{"formula": "AgInTiS3", "sg": "Cmcm", "case": "(010) face, 22.7 Å thin film", "xc": "mBEEF", "remark": "doubtful: it includes the strain energy of another functional's geometry", "surface energy [J/m2]": 0.42}
{"formula": "WMoSTe3", "sg": "P3m1", "case": "neutral W vacancy (next to 3 S and 3 Te), 48-atom cell, from the pure elements", "xc": "rVV10", "formation energy [eV]": 2.34}
{"formula": "Zr5TaSb2", "sg": "C2/c", "case": "substitutional Pb impurity at the Sb site (Pb_{Sb}), substituted fraction x = 1/8", "xc": "PET-OMat-S (machine-learned potential)", "substitution energy [eV]": 1.20}
{"formula": "Ca2MgRh3", "case": "film, in (10-10) orientation,, ~10 Å thick, indexed on the ordered crystal's axes, outermost Ca replaced by La", "xc": "HSE06", "computed band gap [eV]": 0.00}